First-principles data

Q: What does r2SCAN meta-GGA give for silicon(IV) selenide (SiSe₂) in P4₂/nmc (temperature: 300, carriers: holes, doping: 19)?
A: The best-to-worst-axis S²σ ratio at 300 K from AMSET, at the hole concentration that maximises the best-axis S²σ is 461.1, the ZT_max (p-type, T = 300 K, κph assumed) is 0.79, the valence-band deformation potential is 3.2 eV and the clamped-ion permittivity ε∞ used for AMSET transport calculations is 6.0.

Q: What does r2SCAN meta-GGA give for CaLaN₄ in P4/mmm?
A: The G is 37 GPa and the E-modulus is 100 GPa.

Q: What does optB86b-vdW give for calcium carbodiimide (CaCN₂) in R3̄m?
A: The ρ_calc is 2.32 g/cm³ and the decomposition energy (negative if stable) is -409 meV atom⁻¹.
In experiments on it, the density is 2.29 g/cm³ (given as specific gravity).

Q: What does r2SCAN meta-GGA give for the (11-22) surface of TmMg3Au2 in P-62m?
A: The surface energy σ is 1.04 J m⁻².

Task: estimate the r2SCAN meta-GGA result for BaAuP in P6₃/mmc.
Answer: root-mean-square band velocity at EF 3.94 10⁵ m/s, a-axis plasma energy ħω_p 1.21 eV, ωp,b 1.21 eV and plasma frequency for light polarized along c 0.60 eV

Q: What does r²SCAN+rVV10 give for orthorhombic lithium indium disulfide?
A: The LTC in the direction of easiest heat flow at 300 K from the phonon Boltzmann equation at the r2SCAN level is 7.29 W/m-K.

Q: What does DD-r²SCANH with spin-orbit coupling give for cadmium telluromolybdate (CdMoTeO₆) in P4̄2₁m?
A: The calculated band gap Eg is 5.09 eV.
When it is measured, the band gap is 3.59 eV (tetragonal).

Task: estimate the r²SCAN+rVV10 result for Al₅Sb₃Te₃ in Pmm2.
Answer: r2SCAN phonon thermal conductivity in the a direction at 300 K from Boltzmann transport theory 12.55 W/m-K, BTE-calculated b-direction phonon thermal conductivity κph at 300 K in r2SCAN 5.26 W/m-K, c-axis lattice thermal conductivity at 300 K from the Boltzmann transport equation with r2SCAN 6.69 W/m-K, phonon MFP at 50% of cumulative κL at 300 K from the Boltzmann transport equation with r2SCAN 52.4 nm, lattice contribution to the thermal conductivity at 300 K (directional average, single isotope per element, r2SCAN + BTE) 8.54 W/m-K and fractional four-phonon contribution to the inverse lifetime of heat-carrying phonons at 300 K from Boltzmann transport theory at the r2SCAN level 17.3 %

Q: What does optB86b-vdW give for rhombohedral dibismuth triselenide in R3̄m?
A: The total magnetic moment per atom is 0.00 μB/atom.

Q: What does Boltzmann equation in r²SCAN+U give for SnVO4 in I41md (temperature: 300) (remark: without scattering by spins)?
A: The average lattice thermal conductivity at 300 K from the Boltzmann transport equation with r2SCAN+U is 4.82 W/m-K, the lowest directional κL at 300 K (r2SCAN+U, phonon BTE) is 4.73 W/m-K and the κL,max/κL,min at 300 K from the r²SCAN+U phonon BTE is 1.05.

Q: What does HSE06 hybrid DFT give for Ga2SbS4 in P4/nnc?
A: The p-type Fermi surface complexity factor calculated with the HSE06 hybrid functional is 1.8, the HSE06 hole effective mass along the lightest direction is 2.08 m_e, the mh* in the heaviest direction (HSE06) is 3.85 m_e, the minimum vertical separation between the two highest valence bands near the VBM (HSE06) is 0.00 eV, the assured hole Fermi surface complexity factor (HSE06) is 1.7 and the assured hole DOS mass mdh calculated with the HSE06 hybrid functional is 3.48 m_e.

Task: estimate the r²SCAN+rVV10 result for Cu₂HgSiTe₂S₂ in C2.
Answer: ρ_calc 6.10 g/cm³, decomposition energy (negative if stable) 69 meV atom⁻¹ and cohesion energy 3.40 eV/atom